Computed values

| Crystal | Symmetry | Theory | Elastic shear modulus [GPa] | Young's modulus [GPa] |
|---|---|---|---|---|
| NaBO2 | No. 167 | r2SCAN | 23 | 60 |
| CaIn | No. 139 | r²SCAN+rVV10 | 24.8 | 62 |
| SrNi4O8 | No. 166 | r²SCAN+U | 53 | 135 |
| Li2B2Se5 | C2/c | r²SCAN+rVV10 | 33 | 82 |
| LaVGe3 | No. 194 | r2SCAN | 68 | 162 |
| K2CaP2O6 | No. 12 | r2SCAN | 40 | 99 |
| ABW-type RbAlSiO4 | - | r2SCAN | 31 | 76 |
| DyTi2Ir2 | No. 139 | r2SCAN | 35 | 99 |
| SbSiSe3 | No. 148 | r²SCAN+rVV10 | 15 | 38 |
| Ba6Pd3Au | No. 11 | r2SCAN | 8 | 21 |
| RbSrBr3 | No. 63 | r²SCAN+rVV10 | 8 | 22 |
| Ca6NbO8 | No. 225 | r2SCAN | 72 | 177 |